1. BiIn5 (R32, no. 155): DFT (PBEsol) volume per atom 27 Å3/atom
2. ThPr (R-3m, no. 166): r2SCAN meta-GGA volume per atom 34 Å3/atom
3. L12 AlNi3: r2SCAN meta-GGA average vacancy-set energy 1.90 eV
4. BiGe3Te6 (P21/m, no. 11): r2SCAN+rVV10 mass per unit volume 6.67 g/cm³, energy relative to competing phases 112 meV per atom, cohesive energy 2.99 eV atom⁻¹, DOS(EF) 0.25 per eV per atom
5. Rb2CO3 (P21/c, no. 14): HSE06 hybrid DFT calculated band gap 5.3 eV
6. SnS (Pnma, no. 62): HSE06+D3 calculated Eg^dir 1.21 eV, bandgap calculated with spin–orbit coupling (SOC) 0.91 eV, mass per unit volume 5.43 g/cm³, energy relative to competing phases -101 meV per atom; vs measured: smallest direct gap = 1.3 eV (orthorhombic, bulk), band gap = 1.1 eV, density = 5.22 g/cm³ (herzenbergite)
7. OsMg2Y2 (I4/mmm, no. 139): r2SCAN+rVV10 modulus of rigidity 34 GPa, E 86 GPa
8. GaAlAsP (R3m), (11-20) surface: r2SCAN meta-GGA ionization potential 5.6 eV